ωB97M(2) with measured sublimation enthalpies and rev-vdW-DF2's formation energy of the solid gives the reaction 3 IrCl(CO)3(g) + 13/4 Si2H6(g) → Ir3Si5(s) + 3/2 SiCl2(g) + 9 CO(g) + 39/4 H2(g) (remark: the same calculation in ωB97M-V missed its lab check) a heat of reaction at 298 K (ΔH) of -1.05 eV.
CCSD(T) with measured sublimation enthalpies and rev-vdW-DF2's formation energy of the solid gives TiSi$_2$(s) formation via TiCl$_4$(g) + 4 SiH$_2$I$_2$(g) → TiSi$_2$(s) + 2 SiI$_2$(g) + 4 HCl(g) + 4 HI(g) a heat of reaction at 298 K (ΔH) of 7.41 eV.
CCSD(T) with measured sublimation enthalpies predicts that the reaction Mo(PhEt)2(g) → Mo(s) + 3/2 cyclo[C(CHCH2)CHCHCHCHCH](g) + 2 C2H4(g) (PhEt: ethylbenzene) has a heat of reaction at 298 K (ΔH) of 1.34 eV.
ωB97M(2) with measured sublimation enthalpies predicts that the reaction Ru(EtCp)(dmpd)(g) + 4 CH3CH(CH3)OH(g) → Ru(s) + 4 CH3C(CH3)O(g) + 7 C2H4(g) (dmpd: 2,4-dimethylpentadienyl) (remark: the same calculation in ωB97M-V missed its lab check) has a heat of reaction at 298 K (ΔH) of 5.44 eV.